crystal, space group, case, functional, remark, result
ordered Mg0.5Zn0.5O, P-4m2, -1.5% (001) biaxial strain, DFT (PBEsol), -, E_strain 1.914 meV per atom; mean in-plane stress σ∥ (positive = tensile) -1.566 GPa
AlGaN3Sc, P3m1, -, mBJ, -, average electron effective mass 0.62 mₑ
Au2Ba2Ge4SbSn, Amm2, -, r2SCAN meta-GGA, without LO-TO splitting, top zone-centre optical mode 189 cm-1
Ba2BiBrCa2Te2, I4/mmm, -, HSE06 hybrid DFT, -, formation energy -1.69 eV atom⁻¹